orthorhombic Cs2RbNpO5 (No. 71) was studied in r2SCAN shifted to the HSE06 gap+SOC, where its refractive index along the a axis at 589 nm equals 1.93, its refractive index along the b axis at 589 nm equals 1.90 and its refractive index along the c axis at 589 nm equals 1.93. Within r2SCAN+rVV10 shifted to the HSE06 gap, orthorhombic MnHfSe3 (No. 40) is found to have a refractive index along the a axis at 589 nm of 3.71, a refractive index along the b axis at 589 nm of 3.24 and a refractive index along the c axis at 589 nm of 3.56. monoclinic RbTlMnSe2 (No. 12) was studied in r2SCAN+rVV10 shifted to the HSE06 gap, where its RI (589 nm, ⊥ bc plane) equals 2.43, its refractive index along the b axis at 589 nm equals 2.52 and its refractive index along the c axis at 589 nm equals 2.63. rhombohedral Na4Sm3TmS8 (No. 166) was studied in r2SCAN shifted to the HSE06 gap, where its no(589 nm) equals 2.39 and its refractive index along the c axis at 589 nm equals 2.24.